Computed values

According to DFT-r2SCAN, RhB in P-6m2, no. 187 has a bulk modulus of 284 GPa. According to DFT-HSE06, AgNdTe2 in P-421m, no. 113 (remark: 4f levels left out) has a calculated band gap of 1.49 eV. According to DFT-r2SCAN, WReCo2P2 in Pmn21 has a formation energy of -0.33 eV per atom. According to DFT-r2SCAN, CuPd8Sb2 in Immm, no. 71 has a net magnetic moment of 0.00 μB per atom. At the DFT-r2SCAN level, Cu3AsSe4 in I-42m, no. 121 shows an energy of the cheapest swap of two unlike atoms of 1.18 eV. According to DFT-r2SCAN, MoB2O6 in Pmn21, no. 31 has a density of 3.21 g/cm³, an energy above competing phases of 42 meV/atom and a cohesive energy of 6.19 eV/atom. At the the study of a defect (r2SCAN, against HSE06's band edges) level, H_i in MgK2SbI in P4/nmm, no. 129 shows a defect's formation energy in mid-gap, under the growth that favours it of 1.75 eV. At the DFT-r2SCAN level, a (10-11)-oriented surface of ReHfSi in P-62m, no. 189 shows a surface energy of 3.02 J/m². According to DFT-r2SCAN, a (010)-oriented surface of ordered Mg0.5Zn0.5Sn0.5Ge0.5N2 in Pc, no. 7 has an ionization potential of 5.13 eV. According to DFT-r2SCAN, NaLiMgSiTe4 in I-4 has a net magnetic moment of 0.00 μB per atom. At the DFT-r2SCAN level, a (001)-oriented surface of Sn3Al2Ir3Ru3Ta5Li2 in C2, no. 5 shows a work function of 4.26 eV. According to DFT-r2SCAN, Re21Ti5Si3 in R3m, no. 160 has a bulk modulus of 311 GPa. According to DFT-r2SCAN, a (10-14)-oriented surface of NiHfB2O6 in R-3, no. 148 has a surface energy of 1.08 J/m². According to DFT-r2SCAN, ordered Sn0.5Ge0.5F3 in R-3, no. 148 has a density of 4.31 g/cm³ and a cohesive energy of 4.10 eV/atom. According to DFT-r2SCAN, neutral V_Fe in Ir2FeW in Cmcm, no. 63 has a change of the net moment by a vacancy of 2.01 μB. According to r2SCAN+rVV10, against HSE06's band edges, H_i in GaBe2HgCuTe5 in P21, no. 4 has a defect's deepest level, from the nearer band edge of 0.31 eV, a defect's donor level, below the conduction-band bottom of 1.30 eV, a defect's acceptor level, above the valence-band top of 0.31 eV and a formation energy of interstitial H⁺ at the valence-band top of 1.47 eV.